Within r²SCAN+U and HSE06, SnVO4 [I41md] is found to have a low-frequency dielectric constant of 143.0.
AgB4O6F [C2, No. 5] was studied in r²SCAN, where its low-frequency dielectric constant equals 5.1.